DFT results

| compound | space group | case | functional | remark | principal ¹⁷⁷Hf hyperfine value (smallest in size) [MHz] | principal ¹⁷⁷Hf hyperfine value (middle in size) [MHz] | principal ¹⁷⁷Hf hyperfine value (largest in size) [MHz] |
|---|---|---|---|---|---|---|---|
| hafnium(IV) oxide | No. 29 | nearest-neighbor N_O–Ti_Hf pair, charge 0, spin 1/2, on the O site with 3 Hf at a mean 2.10 Å, about C1 symmetry, nucleus: Hf with 6 O at 2.03 to 2.24 Å and 1 N at 2.26 Å, 2.26 Å from the atom with the most spin | DFT-HSE06 | hardly checked against measurements for such a metal; this charge is never the stable one; the electron may be partly the host's own; the isotropic part lacks core polarization | -15.8 | -16.3 | -17.1 |